DFT results

Within r2SCAN meta-GGA, a neutral S vacancy (site 3 of 3) in trigonal ordered TiS1.5Se0.5 (P3m1, no. 156) (24-atom cell) (remark: doubtful) is found to have a N(E) within ~0.4 eV of EF of 0.423 states/eV per atom. Within HSE06@PBE, a β-PtI2(001) slab (P21/c, no. 14) (10.0 Å film) is found to have a calculated minimum direct energy gap of 1.301 eV.